First-principles data

Formula	Space group	System	Functional	Result	measured
rhombohedral V2O3	-	-	DFT (PBEsol)	DOS near EF (about ±0.4 eV) 0.486 states/eV per atom; spin polarization P close to the Fermi level 29.84 %; highest spin moment of any atom 0.816 μ_B	ordered moment = 1.2 μB (for V)
CaLa3Pt2	Pmc21	-	HISS	DOS near EF (about ±0.4 eV) 0.742 states/eV per atom	-
monoclinic W2Si14GeC15	No. 8	-	hybrid DFT (HSE06)	DOS near EF (about ±0.4 eV) 0.090 states/eV per atom	-
Ge7Si4C	Cm	neutral Ge-on-Si antisite (site 4 of 4), 36-atom cell	hybrid DFT (HSE06)	DOS near EF (about ±0.4 eV) 0.040 states/eV per atom	-